DFT results

| Compound | Space group | Case | Theory | Remark | Result |
|---|---|---|---|---|---|
| B2 MgPd | - | - | DFT (PBE) | doubtful | average band velocity magnitude at E$_{F}$ 6.164 10⁵ m/s |
| ordered In$_{0.75}$Ga$_{0.25}$Sb | P-43m | - | DFT (LDA) | - | empirical Vickers hardness estimate 3.527 GPa; v$_{L}$ (polycrystal) 3.700 km s⁻¹; speed of sound (shear waves, polycrystal) 2.006 km s⁻¹; Debye temperature from elastic constants 209.4 K |
| W2MoSi6 | C222 | -1.5% uniaxial strain along [001] | MACE-MPA-0 (machine-learned potential) | - | lowest optical phonon frequency at Γ (imaginary shown as negative) 126.9 cm⁻¹ |
| ZrSe2 | P-3m1 | - | r2SCAN+rVV10 | - | volume 26 Å³ per atom |